First-principles data

crystal & symmetry & functional & bulk modulus K at the HSE06 level [GPa] & elastic shear modulus μ at the HSE06 level [GPa] & HSE06 Young's modulus [GPa] \\
\hline
CdAl₂GeN₄ & No. 31 & DFT-HSE06 & 190 & 103 & 262 \\
NaAuO₂ & No. 12 & DFT-HSE06 & 66 & 31 & 81 \\